First-principles data

crystal & space group & system & functional & remark & isotropic part of the ¹³⁹La hyperfine tensor [MHz] & anisotropic HF constant b of ¹³⁹La (defined by A∥ = a + 2b) [MHz] \\
\hline
hexagonal lanthana & No. 164 & strontium incorporated on the lanthanum sublattice complexed with an oxygen vacancy (Sr$_{\mathrm{La}}$–V$_{\mathrm{O}}$), charge 0, spin 1/2, on the O site with 6 La at a mean 2.73 Å, about Cs symmetry, nucleus: La with 7 O at 2.35 to 2.73 Å, 3.82 Å from the atom with the most spin, mean of 2 alike & DD-PBE0 on HSE06 geometries & the isotropic part lacks core polarization & 11.2 & 0.19 \\